DFT results

| compound | space group | system | method | isotropic ¹³C hyperfine coupling a [MHz] | axial ¹³C hyperfine coupling b (A∥ = a + 2b) [MHz] | net spin on the atom (in its Voronoi cell) [electrons] |
|---|---|---|---|---|---|---|
| 4H-SiC | P6_3mc, hexagonal | As_Si–O_C center, 4H polytype, charge +2, spin 1/2, on the hexagonal site of C and the quasi-cubic site of Si, about Cs symmetry, nucleus: C with 3 Si at 1.89 to 1.91 Å and 1 As at 1.90 Å, 1.9 Å from the atom with the most spin, mean of 2 alike | DD-PBE0 on HSE06 geometries | 8.37 | 7.94 | 0.071 |
| C | Fd-3m | N on C's site next to a vacancy of C, charge -1, spin 1, about C3v symmetry, nucleus: C with 4 C at 1.53 to 1.55 Å, 2.44 Å from the atom with the most spin, mean of 3 alike | PBEsol on HSE06 geometries | 13.5 | 1.78 | 0.028 |